First-principles data

DFT-HSE06 run on Ga₉Au₁₀Zn₂Sb₉ (No. 8), intermediate pair configuration (remark: doubtful: it includes the strain energy of another functional's geometry) finished: interaction energy of the pair (negative for attraction) = 0.052 eV
DFT-r2SCAN run on Zn₃La₃Mg₆AsP₈ (No. 150), dopants far apart (remark: doubtful: the cell, or its vacuum, may be too small for this result) finished: interaction energy of the pair (negative for attraction) = -0.005 eV